Simulation summary

Formula, Symmetry, Case, Functional, Bulk elastic modulus [GPa]
rhombohedral YSc5AlN7, "R3m, rhombohedral", -, SevenNet-l3i5 (machine-learned potential), 188
AgZn5, P-62m, -, DFT-HSE06, 84
cubic Y3HfO, "Pm-3m, cubic", -, DFT (LDA), 91
D1a WNi4, -, -, DFT-HSE06, 257
monoclinic Nb3W7, "C2/m, monoclinic", -, PET-MAD-S 1.6 (machine-learned potential), 194
rhombohedral Fe3N2, "R-3c, rhombohedral", -, SevenNet-0 (machine-learned potential), 176
Pd5Zn, C2/m, -, PET-OMat-S (machine-learned potential), 156
ZnSb2Te, R3m, -, rev-vdW-DF2, 35
monoclinic Ta3VN5, "Cm, monoclinic", -, MACE-MPA-0 (machine-learned potential), 230
Pd5AuSn3, P63/mcm, -, DFT-PBEsol, 158
tetragonal Sr2PtAuIn12, "I4/mmm, tetragonal", -, DFT-r2SCAN, 54
trigonal YAgTe2, "P-3m1, trigonal", -, AM05, 57
rhombohedral Cu3VSSe3, "R3m, rhombohedral", -, DFT-PBEsol, 44
cubic Bi6In2N, "Fm-3m, cubic", -, MACE-MPA-0 (machine-learned potential), 57
trigonal BaBiSbO6, "P312, trigonal", -, DFT-r2SCAN, 87
tetragonal Pt4Al, "I4/m, tetragonal", -, EAM (force field), 253
tetragonal VRe7, "P4/mmm, tetragonal", -, DFT-PBEsol, 366
Heusler MnRu2Sb, -, -, HISS, 221
Ru7Co, Fm-3m, -, SevenNet-l3i5 (machine-learned potential), 311
tetragonal Rb2Sc2Bi2Te, "I4/mmm, tetragonal", -, PET-OMat-S (machine-learned potential), 21
orthorhombic Y4SiGeTe2, "Cmmm, orthorhombic", -, PET-OMat-S (machine-learned potential), 65
cubic Ti3Sn, "Pm-3m, cubic", -, DFT-PBEsol, 123
RbGdSeS, P2/m, on the lattice of CsGdSeS, DFT-HSE06, 29
tetragonal AgCo3Al4, "P4/mmm, tetragonal", -, PET-OMat-S (machine-learned potential), 138